At the r2SCAN+rVV10 level, the etch step (*Ge)(*Si)SiF2 + F2(g) → (*Ge)SiF3 + *SiF (F2 breaking the Si-Si back bond; once the site has reacted with 1 F2; Ge in place of one of the site's Si neighbours) on silicon (100) surface in the 2×1 reconstruction with one fluorine atom at each end of every dimer (1.18 nm² slab model) shows a ZPE correction to the reaction energy (separated reactants → product) of 0.08 eV.

At the r2SCAN+rVV10 level, the reaction O-Hf(NMe2)3* + O → O-Hf(NMe2)2(NMeCH2)* + OH (hydrogen abstraction by a radical; following O-H* + Hf(NMe2)4 → O-Hf(NMe2)3* + HNMe2; the grafted Hf is bonded to two O of the surface) on hydroxylated m-HfO<sub>2</sub>(-111), OH_t = 2.3 nm⁻² and OH_br = 2.3 nm⁻² (t = terminal, br = bridging) (lateral cell area of 1.31 nm²) shows a zero-point energy correction to the reaction energy from the separated reactants to the separated products of -0.14 eV.